Calculated properties

the reaction HCHO* → CH2* + O* on Mo(110) precovered with 10.7 O per nm², 1.12 nm² cell; harmonic transition-state theory on rev-vdW-DF2 (remark: this method missed its lab check on clean surfaces' barriers; the layer has a lower arrangement that the search missed; any barrier to entering the layer is left out); log10 of the reaction probability per collision from the gas (300 °C, if the layer doesn't block it) 0.0
reaction chd* → cyclo[CH2CHCHCHCHCH]* + H* on Rh(111) precovered with 1.3 hfac per nm², 1.57 nm² cell, chd: 1,3-cyclohexadiene, hfac: hexafluoroacetylacetonate; harmonic transition-state theory on optB88-vdW//rev-vdW-DF2 (remark: the same calculation in rev-vdW-DF2 missed its lab check on clean surfaces' barriers; any barrier to entering the layer is left out; may be too fast, as any rise to the separated fragments isn't counted); log10 of the reaction probability per collision from the gas (300 °C, if the layer doesn't block it) 0.0
elementary step HCOOH(ad) → COOH(ad) + H(ad) on acac-modified Ru(10-15) (ligand density 1.8 nm⁻²), 1.69 nm² cell, acac: acetylacetonate; harmonic transition-state theory on RPBE//rev-vdW-DF2 (remark: any barrier to entering the layer is left out; the saddle is mainly another motion than the bond's breaking); log10 of the reaction probability per collision from the gas (300 °C, if the layer doesn't block it) -2.2
reaction Ir(C2H4)2(acac)* → Ir(CH3C(O)CC(CH3)O)(C2H4)2* + H* on Ir(211) precovered with 5.5 H per nm², 1.82 nm² cell, acac: acetylacetonate; harmonic transition-state theory on RPBE//rev-vdW-DF2 (remark: may be too fast, as any rise to the separated fragments isn't counted); log10 of the reaction probability per collision from the gas (300 °C, if the layer doesn't block it) -19.4